Calculated properties

Within HSE06 (our DFT code, unrelaxed), Se for Si in the film (site 1, with 2 Ti and 2 Si as neighbours) at a contact of amorphous Ti0.50Si0.50 on Si, wide sample 9 is found to have a segregation energy from the bulk of -2.08 eV and a shift of the electron barrier of -0.107 eV.
Within DFT (r2SCAN), the O-doped Mo Σ3(112) grain boundary (interstitial site 1, 2-fold supercell) is found to have a segregation energy per defect of -1.58 eV, a boundary energy of -0.36 J/m², an excess volume of 0.313 Å and a specific resistance of 0.958 fΩ m².
Within r²SCAN (VASP, on a learned potential's structure), model B of the Si(001)–SiO₂ interface at a strain of -0.1% with one silicon atom moving along the O–Si⁴⁺–O unit around site 1 (Si–O–Si = 123° and 150°) is found to have a migration barrier of 0 eV.
Within r²SCAN (VASP, hop ceiling: 0.3), the O adlayer formed by exposing a monolayer of Rh on Ir(111) to 255 langmuir of O₂ at 200 K is found to have an adsorption energy of the last O atoms of -1.69 eV and a mean O adsorption energy of -1.87 eV.
Within HSE06 (VASP, on a learned potential's structure, coarse mesh), a Σ5(310) GB in Cu is found to have a boundary energy of 0.785 J/m².
an O adlayer on a monolayer Co film atop Cu on Ni(111) under an imposed strain of -2% was studied in r²SCAN (VASP, free layers: 2, layers: 4), where its O adsorption energy at 1/4 ML equals -2.69 eV and its change in work function at 1/4 ML equals 0.39 eV.
a Σ9(114) grain boundary in Co, second form, with H in hole 1 was studied in DFT (r2SCAN), where its segregation energy per defect equals -0.12 eV, its boundary energy equals 1.09 J/m² and its excess volume equals 0.200 Å.
Within HSE06 (VASP, unrelaxed, spin: True, spin orbit: False), Sb_Si at the a-Co₀.₅₀Si₀.₅₀/Si contact (sample 2, plane 2, site 4, neighbours: 1 Co, 4 Si) is found to have a segregation energy from the bulk of -1.06 eV and a shift of the electron barrier of -0.370 eV.
Within r²SCAN (VASP, four layers), oxygen on the (111) face of aluminum subjected to +7.5% strain is found to have a O adsorption energy at 1/4 ML of -4.66 eV and a O adsorption energy from 1/4 to 1/2 ML of -5.17 eV.
Within HSE06 (our DFT code, on a learned potential's structure, coarse mesh), a Σ13(320) grain boundary in Ir with substitutional Cl at the loose site is found to have a segregation energy per defect of -3.52 eV.
Within r²SCAN (VASP, relaxed), a-Ti₀.₅₀(Si,Ge)0.50/Si₀.₅Ge₀.₅ (contact sample 6, dopant: As on Ge, plane 4, site 3, NN: 1 Ge, 3 Si) is found to have a segregation energy from the bulk of -0.52 eV, a shift of the electron barrier of -0.570 eV and a volume added by the dopant of 0.867 Å³.
O2 on Ru(0001) at +2% strain, with oxygen at 1/2 ML was studied in the mean of r²SCAN and BEEF-vdW, where its O2 dissociation barrier equals 0.00 eV, its O2 dissociative adsorption energy equals -3.81 eV and its work function before O2 arrives equals 5.94 eV.